DFT results

barium strontium calcium oxide Ba4SrCaO6 in C2/m, no. 12 | rigid-ion Morse (force field) | elastic Debye temperature 306.2 K
calcium rhodium gallium germanide CaRh2GaGe in I4mm, no. 107, (100) surface plane, 4.2 Å thin film | DFT-PBEsol | work function 4.15 eV
α-RuP4, (010) surface plane, 11.6 Å thin film | DFT (LDA) | ionization potential 5.37 eV
Zn3Ga2Se6 in R3, S substituting for Se (site 1 of 4), 1 in 18 | DFT-r2SCAN | lattice constant a 6.844 Å | lattice constant c 19.30 Å | mean distance from the doped site to its 4 nearest neighbours 2.374 Å | change in volume per atom -1.004 %
ZnAlGaSe2S2 in P222, no. 16 | r2SCAN0 (remark: doubtful: it includes the strain energy of another functional's geometry) | energy of mixing from ZnGa2Se2S2 and ZnAl2Se2S2 in the P-42m structure 1.092 meV/atom
In2GaBP4 in Pm, no. 6, V_P⁰ (site 1 of 4), 32-atom cell, μi = μi(pure element) | DFT-PBEsol (remark: doubtful: this method may have relaxed the cell to another structure than the given one) | formation energy 0.42 eV
Al2Ge2O7 in P21/c, (010) surface, 14.4 Å film | DFT-r2SCAN | surface energy 1.20 J/m²
Au-Ag-In compound Au2Ag12In5, (100) surface slab, around 13 Å in thickness, indices relative to the ordered structure's axes | DFT-PBEsol | work function 4.25 eV
BaPdInGa in R3m | rMS-RPBEl | density of states within about 0.2 eV of the Fermi level 0.728 states/eV per atom | mean Fermi velocity 4.203 10⁵ m/s
Ti4InGeC2 in P-6m2, (11-20) surface, 7.7 Å film | SevenNet-0 (machine-learned potential) | surface energy 1.87 J/m²
niobium carbide Nb3C2 in P4/mbm, no. 127 | DFT (LDA) | volume 11.5 Å³ per atom
LaOH in F-43m, no. 216 | DFT-HSE06 | calculated widest gap near the Fermi level 4.817 eV | calculated gap between filled and empty levels 4.817 eV
In2Ga3P4As in Imm2, no. 44, P_i⁰, cell size N_atoms = 30 | DFT-r2SCAN | largest shift of a host atom 1.121 Å
rubidium thallium bromide Rb2TlBr3 in Immm, no. 71 | DFT-PBEsol | calculated smallest direct gap 3.644 eV
Y-Co-Al compound YCoAl2, (001) surface slab, approximately 14 Å thick, with Si on the outermost Al sites | HISS | density of states within about 0.2 eV of the Fermi level 0.403 states/eV per atom
fluorite-type AuAl2, (311) surface plane, 16.3 Å thin film | DFT-PBEsol | surface energy 1.64 J/m²
Ru-Rh-Co-Al compound Ru2Rh3CoAl6 in I4/mmm, no. 139, Ru_Al⁰ (next to 4 Rh and 4 Ru), cell size N_atoms = 24 | DFT-r2SCAN | mean outward shift of the defect site's first shell of neighbours 0.020 Å | largest shift of a host atom 0.063 Å
SnSi4C3Ge2 in Imm2, sheet, 1 layer | rev-vdW-DF2 (remark: doubtful: differences from other cells or methods may come from unequal k-meshes, smearings or other settings) | density of states within about 0.2 eV of the Fermi level 0.179 states/eV per atom
La-Rh-Ag-In compound La3Rh2AgIn3 in P-62m, no. 189, (10-10) surface plane, 19.6 Å thin film | DFT-HSE06 | work function 2.64 eV
CdI2-type SiS2, 2D sheet, number of layers: 1 | rVV10 | mean electron effective mass 0.28 electron masses
Hf8C2N3 in C2/m, no. 12, V_N⁰ (site 1 of 2), cell size N_atoms = 26 | DFT-PBEsol | density of states within about 0.4 eV of the Fermi level 0.509 states/eV per atom
Rb2Ba3Cu2Sb2S10 in C2/m, no. 12, Sb_S⁰ (next to 1 Cu and 1 S), 38-atom cell, μi = μi(pure element) | vdW-DF-cx (remark: doubtful: it includes the strain energy of another functional's geometry) | formation energy 2.01 eV
Cd3Zn3SSe5 in P3m1, no. 156, Ga_Cd (site 3 of 3), 1 out of 9 | MACE-MPA-0 (machine-learned potential) | substitution energy 0.26 eV
SrAu3Sn2 in C2/m, (001) surface, 13.2 Å film | DFT-PBEsol | density of states within about 0.2 eV of the Fermi level 0.323 states/eV per atom